DFT results

[optB88-vdW] Al3Ni3PtCo in P4mm, neutral Va_Al (site 1 of 3), 32 atoms/cell: density of states within about 0.4 eV of the Fermi level = 0.695 states/eV per atom